Benchmark for K2Cr2O7 (P-1)

### Cohesive energy
| source | value | notes |
|---|---|---|
| r2SCAN | 4.63 eV/atom | calculated |
| lab | 4777.4 kJ/mol, or 4.5013 eV per atom | enthalpy of atomisation at 298.15 K |